Simulation summary

Q: What does PBE give for L12 trinickel silicide (keeping the Ni3Ge lattice) (remark: doubtful)?
A: The density of electronic states g(E) within roughly 0.2 eV on either side of the Fermi level is 0.509 states/eV per atom.

Q: What does PBEsol give for L12 VRh3?
A: The enthalpy of formation is -0.40 eV/atom.

Task: estimate the PBEsol result for ZnTlGaO4 in R3m (under 4.5 GPa).
Answer: ΔV/V0 -2.649 %

Task: estimate the PBEsol result for hcp cobalt metal.
Answer: net magnetization 1.57 μB per atom
Measurements on Co (P63/mmc) find a saturation moment per atom of 1.73 μB (bulk value).